{"formula": "Hf2ZrTiN4", "sg": "P2/m", "case": "-2% biaxial strain in the (001) plane", "xc": "DFT-PBEsol", "density of electronic states g(E) within roughly 0.2 eV on either side of the Fermi level [states/eV per atom]": 0.355, "ΔE vs. the undeformed cell [meV per atom]": 13.82, "mean biaxial stress (tension positive) [GPa]": -9.944}
{"formula": "Sr2AlVO6", "sg": "Fm-3m, no. 225", "xc": "CHGNet 0.3.0 (machine-learned potential)", "bulk modulus K [GPa]": 156}
{"formula": "WC-type tungsten mononitride", "xc": "DFT-PBEsol", "remark": "without LO-TO splitting", "maximum zone-center phonon frequency (no LO-TO splitting) [cm⁻¹]": 499}
{"formula": "indium fluoride", "sg": "Pm-3m, no. 221", "xc": "DFT (LDA)", "electron band mass [m₀]": 0.41}
{"formula": "SiGe", "sg": "P3m1", "case": "+2% biaxial strain in the (10-10) plane", "xc": "DFT-PBE", "volume per atom [Å^3/atom]": 23}
{"formula": "KNbO3", "sg": "P4mm", "xc": "r2SCAN+D3(BJ)-ATM", "remark": "doubtful", "hole effective mass (harmonic mean over directions) [m₀]": 1.489}
{"formula": "RbKMnF4", "sg": "I4mm, no. 107", "case": "-1.5% biaxial strain in the (100) plane", "xc": "DFT-PBE", "volume per atom [Å^3/atom]": 18}
{"formula": "AuBiF4", "sg": "Cmmm, no. 65", "xc": "r2SCAN+D3(BJ)", "remark": "doubtful: it includes the strain energy of another functional's geometry", "formation energy per atom [eV per atom]": -1.6}
{"formula": "TaNb3C2N2", "sg": "Pmm2", "xc": "PW91", "remark": "doubtful: the k-mesh, or the interpolation on it, may be too coarse", "density of electronic states g(E) within roughly 0.2 eV on either side of the Fermi level [states/eV per atom]": 0.457}
{"formula": "Ca2Br3I", "sg": "P-6m2", "xc": "DFT (LDA)", "electron band mass [m₀]": 0.40}
{"formula": "rocksalt hafnium nitride", "sg": "Fm-3m, no. 225", "xc": "rev-vdW-DF2", "bulk modulus K [GPa]": 283, "experimental value": "bulk modulus 306 GPa (rock salt, from single-crystal elastic constants)"}
{"formula": "TlSbHf2O6", "sg": "Amm2, no. 38", "xc": "MACE-MPA-0 (machine-learned potential)", "remark": "without LO-TO splitting", "maximum zone-center phonon frequency (no LO-TO splitting) [cm⁻¹]": 698}
{"formula": "ScAlN2", "sg": "P-6m2", "case": "+4.5% shear strain between [1-100] and [0001]", "xc": "B3LYP", "computed smallest valence-to-conduction band gap at the same k-point [eV]": 3.583}
{"formula": "MoFeGa2Ge2", "sg": "P-4m2, no. 115", "case": "+1.6% uniaxial strain along [100]", "xc": "DFT (LDA)", "density of electronic states g(E) within roughly 0.2 eV on either side of the Fermi level [states/eV per atom]": 0.796, "electron spin polarization in an energy window around EF [%]": -13.13, "maximum local spin moment [Bohr magnetons]": 1.444, "ΔE vs. the undeformed cell [meV per atom]": 0.874, "uniaxial tensile stress (negative in compression) [GPa]": 1.348}
{"formula": "niobium dioxide", "case": "two-dimensional crystal, +1.6% uniaxial strain along a shortest lattice vector", "xc": "DFT-PBE", "remark": "doubtful: the cells may differ in a second way, such as a distortion that only some of them made, so their differences needn't come from the stated change", "electron work function [eV]": 7.0}
{"formula": "Ge2NPO", "sg": "Cc, no. 9", "case": "+3.6% biaxial strain in the (001) plane, other dimensions held", "xc": "DFT-PBE", "computed smallest valence-to-conduction band gap at the same k-point [eV]": 2.021}